{"compound": "an O vacancy near the interface of HfO2 on Ga-terminated GaAs(001)", "system": "1.1 Å into the amorphous HfO2 from interface 2, the lower cation-terminated (001) face of GaAs against HfO2, at a site bonded to 1 Ga + 2 Hf", "method": "r2SCAN", "remark": "one site in one model; shallow levels aren't counted; includes a wider rearrangement of the stack; the defect moves or rebonds away from this site; a lower structure may be missing", "stable charge across the gap of GaAs [e]": 2}
{"compound": "a single Cu adatom on TiN(111), with a full layer of F in the places of the next N", "system": "unreacted with the surface", "method": "PBEsol", "remark": "the same calculation in r2SCAN+rVV10 missed its lab check; the intact adatom is only metastable; an idealized termination", "binding energy against the free atom (positive if bound) [eV]": 0.16}
{"compound": "wurtzite AlN", "space_group": "P63mc", "system": "O on N's site next to a vacancy of Al, charge 0, Cs symmetry", "method": "RPBE at r2SCAN's lattice", "remark": "the ground state's spin is unsure", "mean distance from O to 3 Al neighbours (for the defect's O) [Å]": 1.830}
{"compound": "a-InZnO (In:Zn = 1:2)", "system": "O atom (bonded to 1 In and 3 Zn; 2.99 Å from the defect) at an O vacancy holding two H (charge 0; as two H on metals; the missing O was bonded to 2 In and 1 Zn; nearest metals Zn at 1.8 Å, In at 1.9 Å, In at 2.4 Å, In at 3.1 Å and Zn at 3.6 Å)", "method": "HSE06 on r2SCAN geometries", "remark": "such values missed their lab check; a learned potential made the glass", "quadrupole coupling C_Q of ¹⁷O [MHz]": 3.01}